Calculated properties

## TiRb2Si3O9 (P63/m, hexagonal), neutral point defect V_O, O-rich
DFT-r2SCAN results
formation energy: 5.79 eV

## Mg16FeCo15Ge16 (I-42m)
DFT-r2SCAN results
bulk modulus: 90 GPa

## CuPt5S8 (F-43m), (211) surface
DFT-r2SCAN results
remark: perhaps lowered by a distortion
surface energy: 0.76 J/m²

## Sn7Zr10 (P-31m, trigonal), (0001) surface
the study of adsorption in HSE06 (starting from r²SCAN's structures) results
adsorption energy of H by HSE06: -1.13 eV

## TiTa3Nb2 (Cmmm), (110) surface
DFT-r2SCAN results
surface energy: 2.33 J/m²

## BiAsO4 (bismuth orthoarsenate) (I41/a, tetragonal), (114) surface
DFT-r2SCAN results
surface energy: 0.64 J/m²

## Nb6Si5 (Ibam, orthorhombic)
DFT-r2SCAN results
elongation of the equilibrium shape: 1.04
flatness of the equilibrium shape: 1.08
share of the equilibrium shape on its main form of face: 19 %
mean surface energy of the equilibrium shape: 2.129 J/m²
formation energy of a 5 nm particle: -0.372 eV per atom
sphericity of the equilibrium shape: 0.97

## InTa11Si24 (C2, monoclinic)
DFT-r2SCAN results
bulk modulus: 182 GPa

## CaB2C6 (Fmm2, orthorhombic)
DFT-r2SCAN results
bulk modulus: 139 GPa

## RhBiS (P213, cubic)
DFT-HSE06 results
calculated least direct gap: 1.35 eV
density: 9.87 g/cm³
energy above competing phases: -62 meV/atom
measured: density = 9.88 g/cm³ (pyrite-type derivative, 298 K, X-ray density)

## La2Rh3Sn5 (Ibam)
r²SCAN+rVV10 results
density: 8.72 g/cm³
energy above competing phases: -10 meV/atom
cohesive energy: 5.14 eV/atom
states at Fermi level: 0.47 per eV per atom

## Nd2SiI2 (R-3m, rhombohedral)
HSE06+D3 results
remark: 4f moments left out
magnetic moment: 0.00 μB per atom

## rock-salt MgSe (Fm-3m)
G0W0 with the Wannier-Mott model (from r²SCAN) results
remark: estimated for the indirect exciton, with the direct one at 4.25 eV, and with the binding by the Wannier-Mott model
calculated optical gap by G0W0 and the Bethe-Salpeter equation: 3.49 eV
measured: MgSe (zinc blende, F-43m): band gap = 4.05 eV (300 K)

## Ti2ScO5 (C2/c, monoclinic)
DFT-r2SCAN results
remark: the magnetic order is undecided
magnetic moment: 0.12 μB per atom

## Mo2ZnO4 (Ima2, orthorhombic), (010) surface
DFT-r2SCAN results
ionization energy: 3.70 eV

## Sn2Zn2SbP3 (C2, monoclinic)
DFT-HSE06 results
calculated least direct gap: 1.02 eV
calculated band gap with spin-orbit coupling: 0.96 eV

## BiLa31 (Pm-3m, cubic)
DFT-r2SCAN results
bulk modulus: 25 GPa

## full-Heusler SnZrNi2, elements: Sn and Zr
DFT-r2SCAN results
energy of the cheapest swap of Sn and Zr: 3.14 eV

## Al(SO4)(OH) (C2/c)
DFT-r2SCAN results
magnetic moment: 0.00 μB per atom

## In2Si2O7 (C2/m), (20-1) surface
DFT-r2SCAN results
surface energy: 1.25 J/m²

## Ta2La2SrN6 (I4/mmm, tetragonal)
HSEsol results
calculated band gap: 0.77 eV

## Rh7GaAg8S16 (C2/m, monoclinic)
r²SCANh results
calculated band gap with spin-orbit coupling: 1.79 eV
density: 5.81 g/cm³
energy above competing phases: 7 meV/atom

## α-uranium disilicide
DFT-r2SCAN results
density: 8.71 g/cm³
energy above competing phases: 11 meV/atom
cohesive energy: 5.35 eV/atom
states at Fermi level: 0.68 per eV per atom
measured: density = 8.98 g/cm³ (body-centred tetragonal, theoretical density)

## PtMn3 (P63/mmc, hexagonal), (0001) surface
DFT-r2SCAN results
surface energy: 1.62 J/m²